First-principles data

| compound | space group | system | method | remark | result | experimental value |
|---|---|---|---|---|---|---|
| MnFeNi | P3m1 | (11-20) surface, 4.9 Å film | vdW-DF-C09 | doubtful | work function 4.31 eV | - |
| (101̄0) TlBiTe₂ surface | R3̄m, #166 | 5.3 Å thick | HSE03 | - | calculated smallest direct gap 0.298 eV | - |
| (100) BAl₂P₂As surface | Imm2, #44 | 9.2 Å thick | SCAN | doubtful: it includes the strain energy of another functional's geometry | surface energy 0.99 J/m² | - |
| θ-Al2O3 | C2/m | (100) surface, 11.5 Å film | PBEsol | - | electron affinity 2.66 eV | Al2O3 (phase not stated): electron affinity 1.92 eV |
| (010) AgAlSSe surface | Cc, #9 | 12.5 Å thick | HSE03 | - | calculated band gap 2.47 eV | - |
| TaReS₄ | Pm, #6 | two-dimensional (2D) nanosheet, 3-layer slab | HSEsol | - | calculated band gap 1.25 eV | - |
| NiAl₅ | C2/m, #12 | Ge substitutional on Al (site 1 of 3), +4.5% (001) biaxial strain ({111} of the parent cubic lattice), 3.33% Ge-doped | rev-vdW-DF2 | - | density of states within about 0.4 eV of the Fermi level 0.397 states/eV per atom | - |
| ZrNF | F-43m | (110) surface, 9.1 Å film | PBEsol | - | electron affinity 2.02 eV | - |